DFT results

tetragonal Al4PSb2As [No. 82]
functional: DFT (PBEsol)
Vickers hardness (empirical model): 5.238 GPa
polycrystalline longitudinal elastic wave velocity v_l: 5.438 km s⁻¹
transverse elastic wave velocity in the polycrystal: 3.033 km s⁻¹
Debye temperature from elastic constants: 343.0 K